DFT results

PBEsol gives CuPtV₂Sc₂ in P4/mmm, tetragonal a mass density of 7.846 g/cm3, an average nearest-neighbor distance ⟨dNN⟩ of 2.709 Å, a lattice parameter a of 3.056 Å, a lattice parameter c of 10.21 Å and a mean distance d_avg of the 8 nearest atoms from the Pt site of 2.633 Å. r2SCAN predicts that Cu3PS3 in R3c has a mass density of 4.333 g/cm3, an average nearest-neighbor distance ⟨dNN⟩ of 2.192 Å, a lattice parameter a of 10.06 Å, a lattice parameter c of 8.329 Å and a mean distance d_avg of the 3 nearest atoms from the Cu site of 2.247 Å. r2SCAN gives W₂VTa in Pmmm, orthorhombic a mass density of 15.78 g/cm3, an average nearest-neighbor distance ⟨dNN⟩ of 2.733 Å, a lattice parameter a of 3.162 Å, a cell length b of 4.459 Å, a lattice parameter c of 4.476 Å and a mean distance d_avg of the 8 nearest atoms from the V site of 2.737 Å. r2SCAN predicts that Ti₂SnBa₃O₉ in P4/mmm, tetragonal has a mass density of 6.441 g/cm3, an average nearest-neighbor distance ⟨dNN⟩ of 2.166 Å, a lattice parameter a of 4.050 Å, a lattice parameter c of 12.11 Å and a mean distance d_avg of the 6 nearest atoms from the Sn site of 2.053 Å. PBE gives WTiC2 in P-6m2 a mass density of 8.810 g/cm3, an average nearest-neighbor distance ⟨dNN⟩ of 2.085 Å, a lattice parameter a of 3.611 Å, a lattice parameter c of 4.268 Å and a mean distance d_avg of the 4 nearest atoms from the Ti site of 2.097 Å. PBEsol gives cubic KTO a mass density of 7.006 g/cm3, an average nearest-neighbor distance ⟨dNN⟩ of 2.160 Å, a lattice parameter a of 3.990 Å and a mean distance d_avg of the 6 nearest atoms from the K site of 2.821 Å. Experimentally, KTaO3 (Pm-3m) has a density of 7.012 g/cm³ (cubic perovskite) and a = 3.99 Å (cubic perovskite, 298 K). PBEsol predicts that AlIn₂YN₄ in Pm, monoclinic has a mass density of 5.723 g/cm3, an average nearest-neighbor distance ⟨dNN⟩ of 2.039 Å, a lattice parameter a of 5.441 Å, a cell length b of 3.474 Å, a lattice parameter c of 6.163 Å and a conventional-cell β of 90.64 °. PBEsol gives ScNiLa₂O₆ in P4/mmm, tetragonal a mass density of 6.648 g/cm3, an average nearest-neighbor distance ⟨dNN⟩ of 2.066 Å, a lattice parameter a of 3.941 Å, a lattice parameter c of 7.680 Å and a mean distance d_avg of the 6 nearest atoms from the Sc site of 1.991 Å. r2SCAN gives AlTi₃Ge in Pm-3m, cubic a mass density of 4.008 g/cm3, an average nearest-neighbor distance ⟨dNN⟩ of 2.519 Å, a lattice parameter a of 4.653 Å and a mean distance d_avg of the 6 nearest atoms from the Ge site of 2.327 Å. r2SCAN gives AuAg4 in Ccce a mass density of 10.75 g/cm3, an average nearest-neighbor distance ⟨dNN⟩ of 2.728 Å, a lattice parameter a of 5.527 Å, a cell length b of 12.95 Å, a lattice parameter c of 5.425 Å and a mean distance d_avg of the 4 nearest atoms from the Ag site of 2.777 Å. PBE predicts that Al₆P₅As in P3m1, trigonal has a mass density of 2.547 g/cm3, an average nearest-neighbor distance ⟨dNN⟩ of 2.394 Å, a lattice parameter a of 3.912 Å, a lattice parameter c of 19.27 Å and a mean distance d_avg of the 4 nearest atoms from the Al site of 2.400 Å. PBE gives ordered Ga₀.₂Sc₀.₆Al₀.₂N in R3m, rhombohedral a mass density of 4.739 g/cm3, an average nearest-neighbor distance ⟨dNN⟩ of 2.178 Å, a lattice parameter a of 3.120 Å, a lattice parameter c of 37.62 Å and a mean distance d_avg of the 6 nearest atoms from the Ga site of 2.166 Å. PBEsol gives PbNi₄BaSi₂ in P-6m2, hexagonal a mass density of 7.806 g/cm3, an average nearest-neighbor distance ⟨dNN⟩ of 2.487 Å, a lattice parameter a of 3.912 Å, a lattice parameter c of 10.20 Å and a mean distance d_avg of the 14 nearest atoms from the Ba site of 3.409 Å. PBEsol gives PtSe in Fm-3m, cubic a mass density of 12.87 g/cm3, an average nearest-neighbor distance ⟨dNN⟩ of 2.605 Å, a lattice parameter a of 5.210 Å and a shortest Pt–X distance (X any atom) of 2.605 Å. PBEsol gives ZnSrSi₂O₆ in C2/c, monoclinic a mass density of 4.347 g/cm3, an average nearest-neighbor distance ⟨dNN⟩ of 1.755 Å, a lattice parameter a of 9.896 Å, a cell length b of 9.245 Å, a lattice parameter c of 5.279 Å and a conventional-cell β of 105.1 °. PBE gives L12 Cu₃Pt a mass density of 12.35 g/cm3, an average nearest-neighbor distance ⟨dNN⟩ of 2.637 Å, a lattice parameter a of 3.730 Å and a mean distance d_avg of the 12 nearest atoms from the Pt site of 2.637 Å. As measured, Cu3Pt (Pm-3m) has a = 3.717 Å (cubic). PBE predicts that InBAsSb in R3m has a mass density of 6.194 g/cm3, an average nearest-neighbor distance ⟨dNN⟩ of 2.317 Å, a lattice parameter a of 3.351 Å, a lattice parameter c of 26.66 Å and a mean distance d_avg of the 4 nearest atoms from the B site of 2.116 Å. PBE predicts that palladium ditelluride in Pa-3, cubic has a mass density of 8.082 g/cm3, an average nearest-neighbor distance ⟨dNN⟩ of 2.760 Å, a lattice parameter a of 6.673 Å and a mean distance d_avg of the 4 nearest atoms from the Te site of 2.813 Å. Experimentally, PdTe2 (Cd(OH)2 (C6) type, P-3m1) has a density of 8.33 g/cm³ (single crystal, pycnometry). PBEsol gives GaBP2 in R3m a mass density of 3.786 g/cm3, an average nearest-neighbor distance ⟨dNN⟩ of 2.068 Å, a lattice parameter a of 3.509 Å, a lattice parameter c of 17.58 Å and a mean distance d_avg of the 4 nearest atoms from the Ga site of 2.269 Å. r2SCAN gives In2Ga2P2SbAs in Cm a mass density of 5.085 g/cm3, an average nearest-neighbor distance ⟨dNN⟩ of 2.470 Å, a lattice parameter a of 13.67 Å, a cell length b of 8.305 Å, a lattice parameter c of 9.920 Å and a conventional-cell β of 133.3 °. PBE predicts that Nb₂LaKO₆ in P4/mmm, tetragonal has a mass density of 5.722 g/cm3, an average nearest-neighbor distance ⟨dNN⟩ of 2.183 Å, a lattice parameter a of 4.071 Å, a lattice parameter c of 8.052 Å and a mean distance d_avg of the 6 nearest atoms from the Nb site of 2.032 Å. PBEsol predicts that ordered Ta₀.₅Nb₀.₅Sb in Imm2, orthorhombic has a mass density of 10.38 g/cm3, an average nearest-neighbor distance ⟨dNN⟩ of 2.772 Å, a lattice parameter a of 3.687 Å, a cell length b of 3.711 Å, a lattice parameter c of 12.10 Å and a mean distance d_avg of the 6 nearest atoms from the Sb site of 2.781 Å. PBE gives TaHfSi₂ in Cmmm, orthorhombic a mass density of 10.33 g/cm3, an average nearest-neighbor distance ⟨dNN⟩ of 2.638 Å, a lattice parameter a of 3.715 Å, a cell length b of 4.730 Å, a lattice parameter c of 7.601 Å and a mean distance d_avg of the 12 nearest atoms from the Ta site of 2.876 Å. r2SCAN predicts that RuWCrN3 in P3m1 (remark: doubtful: the cells may be in different spin or electronic states, so their differences needn't come from the stated change) has a mass density of 10.88 g/cm3, an average nearest-neighbor distance ⟨dNN⟩ of 2.059 Å, a lattice parameter a of 2.806 Å and a lattice parameter c of 8.483 Å.